Crystal; Space group; Theory; Average of the 3 shortest interatomic distances from the W site [Å]
monoclinic W2Ru2CN; Pm; r2SCAN meta-GGA; 2.128